Simulation summary

Crystal	Space group	Case	Functional	Remark	Result
lanthanum oxide (LaO2)	Fm-3m	-	PET-OMat-S (machine-learned potential)	-	ΔE relative to Immm 179.8 meV per atom
hexagonal Pd2Ge	P-62m	-3% biaxial strain in the (0001) plane	HSE12s	without LO-TO splitting	highest Γ-point phonon frequency 257 1/cm
cesium sodium gallium fluoride (Cs2NaGaF6)	Fm-3m	-	B3LYP	without LO-TO splitting	highest Γ-point phonon frequency 482 1/cm
H4PbNCl3	R3	-	r²SCAN	-	static k value 16.3
silver rhodium sulfide (AgRhS2)	R-3m	-	r²SCAN	-	computed E_gap 0.91 eV
Ga2Cd2AuAgTe6	P1	-	GGA-PBEsol	doubtful: it relaxed to a cell whose proportions differ from the given one's by over 8%	ΔHf -0.24 eV per atom
Mo7Cu intermetallic	P4/mmm	-	MACE-MPA-0 (machine-learned potential)	-	ΔHf 0.15 eV per atom
Ag3Na2F4Br	Cm	-	GGA-PBEsol	-	hole effective mass (harmonic mean over directions) 1.629 m0; highest phonon frequency at q = 0 for the cell used in the calculation 371.8 1/cm